Simulation summary

Within r2SCAN meta-GGA, half-Heusler TiCoSb (F-43m) (+2.4% uniaxial strain along [110]) is found to have a density of 7.489 g/cm³, a mean distance to the nearest neighbour of 2.516 Å, a shortest distance from Ti to its first shell of neighbours of 2.507 Å, a longest distance from Ti to its first shell of neighbours of 2.581 Å and a mean transverse strain of -0.629 %.

Within DFT (PBE), CuRu3Al2 (P-3m1) is found to have a density of 8.704 g/cm³, a mean distance to the nearest neighbour of 2.573 Å, a lattice constant a of 4.236 Å, a lattice constant c of 5.166 Å and a mean distance from the Cu site to its 8 nearest neighbours of 2.584 Å.

Experiment gives GeSb2Te4 (stable, layered, R-3m) a density of 6.467 g/cm³ (calculated from lattice parameters). Within DFT (PBEsol), GeSb$_{2}$Te$_{4}$ (I$\bar{4}$m2) is found to have a density of 6.423 g/cm³, a mean distance to the nearest neighbour of 2.962 Å, a lattice constant a of 6.002 Å, a lattice constant c of 11.86 Å and a mean distance from the Sb site to its 6 nearest neighbours of 3.012 Å.

Within DFT (PBE), ordered Si$_{0.5}$Sn$_{0.5}$ (P3m1) is found to have a density of 4.392 g/cm³, a mean distance to the nearest neighbour of 2.543 Å, a lattice constant a of 4.254 Å, a lattice constant c of 10.62 Å and a mean distance from the Sn site to its 4 nearest neighbours of 2.726 Å.

In the lab, RuNb (Pm-3m) shows a = 3.176 Å (β austenite, B2, high-temperature phase). Within DFT (PBE), β-RuNb is found to have a density of 10.07 g/cm³, a mean distance to the nearest neighbour of 2.749 Å, a lattice constant a of 3.175 Å and a mean distance from the Nb site to its 8 nearest neighbours of 2.749 Å.

In the lab, Ge (Fd-3m) shows a density of 5.323 g/cm³ (cubic, 298 K) and a = 5.658 Å (diamond, table headed low temperature). Ge was studied in DFT-LDA, where its density equals 5.439 g/cm³, its mean distance to the nearest neighbour equals 2.433 Å, its lattice constant a equals 5.619 Å and its mean distance from the Ge site to its 4 nearest neighbours equals 2.433 Å.

ordered Cd$_{0.6}$Hg$_{0.4}$S (I$\bar{4}$m2) was studied in DFT (PBEsol), where its density equals 5.946 g/cm³, its mean distance to the nearest neighbour equals 2.533 Å, its lattice constant a equals 4.145 Å, its lattice constant c equals 29.21 Å and its mean distance from the S site to its 4 nearest neighbours equals 2.536 Å.

Within DFT (PBE), In$_{5}$ScN$_{6}$ (Cm) is found to have a density of 6.145 g/cm³, a mean distance to the nearest neighbour of 2.160 Å, a lattice constant a of 13.03 Å, a lattice constant b of 3.575 Å, a lattice constant c of 8.424 Å and a β of the conventional cell of 104.5 °.

ordered RbSn$_{0.5}$Ge$_{0.5}$Br$_{3}$ (P4/mmm) was studied in DFT (PBEsol), where its density equals 3.954 g/cm³, its mean distance to the nearest neighbour equals 2.982 Å, its lattice constant a equals 5.618 Å, its lattice constant c equals 11.20 Å and its mean distance from the Br site to its 2 nearest neighbours equals 2.806 Å.

Within rev-vdW-DF2, SnPbO$_{2}$ (Cmc2$_{1}$) is found to have a density of 8.150 g/cm³, a mean distance to the nearest neighbour of 2.174 Å, a lattice constant a of 4.794 Å, a lattice constant b of 5.142 Å, a lattice constant c of 11.84 Å and a mean distance from the Pb site to its 2 nearest neighbours of 2.340 Å.

Hf$_{2}$ZrGeO$_{8}$ (Cm) was studied in DFT (PBE), where its density equals 7.955 g/cm³, its mean distance to the nearest neighbour equals 1.970 Å, its lattice constant a equals 12.53 Å, its lattice constant b equals 3.652 Å, its lattice constant c equals 5.935 Å and its β of the conventional cell equals 94.39 °.

Within r2SCAN meta-GGA, TaZr$_{2}$TiSi$_{8}$ (Amm2) is found to have a density of 5.639 g/cm³, a mean distance to the nearest neighbour of 2.531 Å, a lattice constant a of 7.255 Å, a lattice constant b of 3.604 Å, a lattice constant c of 14.32 Å and a mean distance from the Ta site to its 10 nearest neighbours of 2.707 Å.